Computed values

Calculations on interstitial H (H<sub>i</sub>) in beta-silicon nitride (μ<sub>tot</sub>(q = +1) = 0 μB, μ<sub>tot</sub>(q = 0) = 1 μB, q = 0 in a metastable atomic configuration) with r2SCAN (remark: one charge is never the lowest (negative U); such energies were too low in their lab check) yield a vertical absorption energy for exciting an electron from the defect at charge 0 to the conduction band of 2.22 eV and an E<sub>em</sub> for hole capture at q = 0 (vertical, if radiative) of 2.77 eV.

Calculations on Hf-site Ta (Ta<sub>Hf</sub>) in ferroelectric orthorhombic hafnium oxide (μ<sub>tot</sub>(q = -2) = 1 μB, μ<sub>tot</sub>(q = -3) = 0 μB, q = -3 in a metastable atomic configuration) with HSE06 (remark: one charge is never the lowest (negative U); such energies were too low in their lab check) yield a vertical absorption energy for exciting an electron from the defect at charge -3 to the conduction band of 2.02 eV and an E<sub>em</sub> for hole capture at q = -3 (vertical, if radiative) of 4.07 eV.

With HSE06, we obtain for interstitial C (C<sub>i</sub>) in monoclinic gallium oxide (total magnetic moment 0 μB for q = +4 and 1 μB for q = +3) (remark: one charge is never the lowest (negative U); such energies were too low in their lab check) a vertical absorption energy for exciting an electron from the defect at charge +3 to the conduction band of 3.76 eV.

Calculations on interstitial Ag (Ag<sub>i</sub>) in 4H-silicon carbide [#186] (total magnetic moment 0 μB for q = +1 and 1 μB for q = 0) with r2SCAN (remark: one charge is never the lowest (negative U); such energies were too low in their lab check) yield a vertical absorption energy for exciting an electron from the defect at charge 0 to the conduction band of 1.46 eV and an E<sub>em</sub> for hole capture at q = 0 (vertical, if radiative) of 1.14 eV.

With HSE06, we obtain for Tc on Ga's site in InGaZnO4 [P2/m] (with its cations ordered, net spin 2 μB at charge +2 and 3 μB at charge +1) (remark: such energies were too low in their lab check) a vertical absorption energy for exciting an electron from the defect at charge +1 to the conduction band of 2.27 eV and an E<sub>em</sub> for hole capture at q = +1 (vertical, if radiative) of 0.75 eV.

Calculations on a vacancy–S defect pair (V<sub>O</sub>–S<sub>O</sub>) in α-quartz silica (μ<sub>tot</sub>(q = -1) = 1 μB, μ<sub>tot</sub>(q = -2) = 0 μB, q = -1 in a metastable atomic configuration) with HISS (remark: the same atoms are lower as another defect; it has rearranged away from the named sites; such values missed their lab check) yield a vertical absorption energy for exciting an electron from the defect at charge -2 to the conduction band of 4.45 eV and an E<sub>em</sub> for hole capture at q = -2 (vertical, if radiative) of 4.53 eV.

Calculations on the Si vacancy (V<sub>Si</sub>) in sinoite (disilicon dinitride oxide) (μ<sub>tot</sub>(q = -2) = 0 μB, μ<sub>tot</sub>(q = -3) = 1 μB, q = -3 in a metastable atomic configuration) with r2SCAN (remark: a lower electronic state was found; such energies were too low in their lab check) yield a vertical absorption energy for exciting an electron from the defect at charge -3 to the conduction band of 4.36 eV and an E<sub>em</sub> for hole capture at q = -3 (vertical, if radiative) of 1.27 eV.

With DD-r²SCAN, we obtain for an Au–Al defect pair (Au<sub>Si</sub>–Al<sub>Si</sub>) in diamond cubic silicon (total magnetic moment 1 μB for q = -1 and 0 μB for q = -2) (remark: such values missed their lab check) a vertical absorption energy for exciting an electron from the defect at charge -2 to the conduction band of 0.27 eV, an E<sub>em</sub> for hole capture at q = -2 (vertical, if radiative) of 0.88 eV and a vertical photoionization energy for hole emission from charge state -1 of 1.13 eV.

Calculations on Al-site Ir (Ir<sub>Al</sub>) in alpha-alumina [#167] (total magnetic moment 2 μB for q = -2 and 1 μB for q = -3) with DD-r²SCAN (remark: one charge is never the lowest (negative U); the spin is unsure; such values missed their lab check) yield a vertical absorption energy for exciting an electron from the defect at charge -3 to the conduction band of 4.52 eV and an E<sub>em</sub> for hole capture at q = -3 (vertical, if radiative) of 5.62 eV.

With r2SCAN, we obtain for Zr-site Co (Co<sub>Zr</sub>) in baddeleyite (zirconia) (total magnetic moment 4 μB for q = +1 and 5 μB for q = 0) (remark: the same atoms are lower as another defect; the spin is unsure; the host also self-traps holes; such energies were too low in their lab check) a vertical photoionization energy for hole emission from charge state +1 of 1.36 eV.